First-principles data

Crystal; Space group; Method; Volume [A^3/atom]
BaPd; P6₃/mmc, hexagonal; r²SCAN; 31.1
Ca₂CdO₃; Fddd, orthorhombic; r²SCAN; 13.5